Computed values

derived from AMSET without the carriers' screening of phonons (r²SCAN's bands fitted to HSE06's, with spin-orbit coupling), and from the phonons' Boltzmann equation (r²SCAN+rVV10) gives cubic Ag3TaTe4 [P-43m, no. 215] (temperature: 900, bands: hse06, carriers: electrons, doping: 19) a peak figure of merit with electrons at 900 K for the lattice scaled from 300 K of 1.56.